compound; functional; closest Zn(ads)–Pt(surf) contact [angstrom]; closest F(ads)–Pt(surf) contact [angstrom]; longest zinc-fluorine bond length in the adsorbate [angstrom]
ZnF2* on Pt(111); rev-vdW-DF2; 2.61; 2.16; 1.97